{"formula": "Br⁺ fragment ion production via e⁻ + SnBr₂I → SnBrI + Br⁺ + 2e⁻ in the gas phase", "xc": "ωB97M-V//ωB97X-D3(BJ)", "remark": "not checked against measurements", "thermochemical threshold at 0 K [eV]": 13.18}
{"formula": "wurtzite gallium(III) nitride", "case": "P-on-N substitution adjacent to an interstitial H atom (P(N)–Hᵢ), charge state +1", "xc": "r²SCAN", "remark": "such values missed their lab check, which had only other elements", "ΔE_B(Ga 2p) w.r.t. perfect bulk (initial-state approx., 1 atom, 1.7 Å from defect center) [eV]": 1.50, "initial-state Ga 2p core-level binding-energy shift relative to the perfect crystal, averaged over 2 atoms 2.5 Å from the defect center [eV]": 0.56, "ΔE_B(Ga 2p) w.r.t. perfect bulk (initial-state approx., 1 atom, 2.6 Å from defect center) [eV]": 0.54, "ΔE_B(Ga 2p) w.r.t. perfect bulk (initial-state approx., 1 atom, 3.2 Å from defect center) [eV]": 0.56, "initial-state Ga 2p core-level binding-energy shift relative to the perfect crystal, averaged over 2 atoms 3.5 Å from the defect center [eV]": 0.46}